Simulation summary

r2SCAN+rVV10 gives Y2(CO3)2(C2O4)·2H2O [#63] a field gradient Vzz (Y) of 2.85 ×10²¹ V/m², a field gradient's asymmetry (Y) of 0.32, a field gradient Vzz (H) of 3.55 ×10²¹ V/m², a field gradient's asymmetry (H) of 0.14, a quadrupole coupling size (H) of 0.245 MHz and a highest NQR line (H) of 0.192 MHz.